Within HSE06, with r2SCAN's spin-orbit correction, α-SnSe in Pnma (wavelength: 580, thickness: 500, diameter: 5, bias: 0, gap: HSE06, bands: semilocal) is found to have a theoretical band gap in the photodiode of 1.15 eV.
Bi12PbO20 sillenite (wavelength: 248, thickness: 2000, diameter: 50, bias: 3, gap: HSE06, bands: semilocal) was studied in HSE06, with r2SCAN's spin-orbit correction, where its theoretical band gap in the photodiode equals 3.21 eV.
Within HSE06, with r2SCAN's spin-orbit correction, In3Ga3As2P4 in I-42d (wavelength: 670, thickness: 2000, diameter: 20, bias: 3, gap: HSE06, bands: semilocal) is found to have a theoretical band gap in the photodiode of 1.48 eV.
monoclinic MoO3 in P2_1, no. 4 (wavelength: 355, thickness: 2000, diameter: 50, bias: 3, gap: HSE06, bands: semilocal) was studied in HSE06, with r2SCAN's spin-orbit correction, where its theoretical band gap in the photodiode equals 2.80 eV.
Within HSE06, with r2SCAN's spin-orbit correction, rhombohedral IrRhSe3 in R-3, no. 148 (wavelength: 850, thickness: 800, diameter: 10, bias: 2.8, gap: HSE06, bands: hse06) is found to have a theoretical band gap in the photodiode of 0.62 eV.
Within HSE06, with r2SCAN's spin-orbit correction, Cd4SeS3 in R3m (wavelength: 405, thickness: 500, diameter: 20, bias: 1.2, gap: HSE06, bands: semilocal) is found to have a theoretical band gap in the photodiode of 1.61 eV.
Within HSE06, with r2SCAN's spin-orbit correction, orthorhombic Ge3O3N2 in Pbam, no. 55 (wavelength: 248, thickness: 2000, diameter: 50, bias: 3, gap: HSE06, bands: semilocal) is found to have a theoretical band gap in the photodiode of 3.43 eV.
Within HSE06, with r2SCAN's spin-orbit correction, rhombohedral Tl4Ge8S3 in R-3m, no. 166 is found to have a theoretical band gap in the photodiode of 0.56 eV.